First-principles data

KBr (110) on a ZnSe (110) substrate
functional: r2SCAN+rVV10 with HSE06 band edges
Ev(KBr) - Ev(ZnSe): -1.27 eV
Ec(KBr) - Ec(ZnSe): 1.90 eV

Ge (110) on a RbHoSe2 (0001) substrate
functional: r2SCAN+rVV10 with HSE06 band edges
remark: 4f levels left out
Ev(Ge) - Ev(RbHoSe2): 0.0386 eV
Ec(Ge) - Ec(RbHoSe2): -1.85 eV

InN (11-20) on an AlNbO4 (001) substrate
functional: r2SCAN+rVV10 with HSE06 band edges
Ev(InN) - Ev(AlNbO4): 2.00 eV
Ec(InN) - Ec(AlNbO4): -2.43 eV

Pna21 MgSiN2(120) on P42/mnm SnO2(100), fit 3
functional: r2SCAN+rVV10 with HSE06 band edges
Ev(MgSiN2) - Ev(SnO2): 1.01 eV
Ec(MgSiN2) - Ec(SnO2): 3.75 eV

BiOI (001) on a SrWO4 (001) substrate
functional: r2SCAN+rVV10 with HSE06 band edges
Ev(BiOI) - Ev(SrWO4): 1.21 eV
Ec(BiOI) - Ec(SrWO4): -2.73 eV

ZnO (10-10) on a Cu2HgSiS4 (110) substrate
functional: r2SCAN+rVV10 with HSE06 band edges
Ev(ZnO) - Ev(Cu2HgSiS4): -1.36 eV
Ec(ZnO) - Ec(Cu2HgSiS4): -0.482 eV

P4/nmm LaOF(100) on F-43m SiGe(110)
functional: r2SCAN+rVV10 with HSE06 band edges
Ev(LaOF) - Ev(SiGe): -4.11 eV
Ec(LaOF) - Ec(SiGe): 1.28 eV

SrO (100) on a HfO2 (001) [Pbca] substrate, lattice match 2
functional: r2SCAN+rVV10 with HSE06 band edges
Ev(SrO) - Ev(HfO2): 1.23 eV
Ec(SrO) - Ec(HfO2): -0.00851 eV

ZnTe (110) on a Bi2O2Se (103) substrate
functional: r2SCAN+rVV10 with HSE06 band edges
Ev(ZnTe) - Ev(Bi2O2Se): 0.928 eV
Ec(ZnTe) - Ec(Bi2O2Se): 2.01 eV

Ba2ZrO4 (110) on a Nb2O5 (100) substrate
functional: r2SCAN+rVV10 with HSE06 band edges
Ev(Ba2ZrO4) - Ev(Nb2O5): 0.512 eV
Ec(Ba2ZrO4) - Ec(Nb2O5): 1.02 eV

Fm-3m NaF(100) on F-43m BeS(100)
functional: r2SCAN+rVV10 with HSE06 band edges
Ev(NaF) - Ev(BeS): -4.86 eV
Ec(NaF) - Ec(BeS): -0.0980 eV

KCl (100) on a NaInS2 (10-14) substrate
functional: r2SCAN+rVV10 with HSE06 band edges
Ev(KCl) - Ev(NaInS2): -1.67 eV
Ec(KCl) - Ec(NaInS2): 2.12 eV

MgBr2 (0001) on an YOF (0001) substrate
functional: r2SCAN+rVV10 with HSE06 band edges
Ev(MgBr2) - Ev(YOF): -0.600 eV
Ec(MgBr2) - Ec(YOF): -1.80 eV

PbTe (100) on an Y6WO12 (11-20) substrate
functional: r2SCAN+rVV10 with HSE06 band edges
Ev(PbTe) - Ev(Y6WO12): 2.30 eV
Ec(PbTe) - Ec(Y6WO12): -1.73 eV

CdCl2 (0001) on an ε-GaSe (0001) substrate
functional: r2SCAN+rVV10 with HSE06 band edges
Ev(CdCl2) - Ev(GaSe): -3.38 eV
Ec(CdCl2) - Ec(GaSe): -0.300 eV

MgPdF6 (01-12) on a rhombohedral Al2O3 (01-12) substrate
functional: r2SCAN+rVV10 with HSE06 band edges
Ev(MgPdF6) - Ev(Al2O3): -0.868 eV
Ec(MgPdF6) - Ec(Al2O3): -4.83 eV